Task: estimate the TPSS result for Al<sub>4</sub>Pt<sub>3</sub>Pd<sub>3</sub>Ca<sub>2</sub> [Cmmm] (remark: doubtful: it includes the strain energy of another functional's geometry).
Answer: ΔE<sub>mix</sub> vs. P6/mmm CaPt<sub>3</sub>Al<sub>2</sub> and P6/mmm CaPd<sub>3</sub>Al<sub>2</sub> -9.842 meV atom⁻¹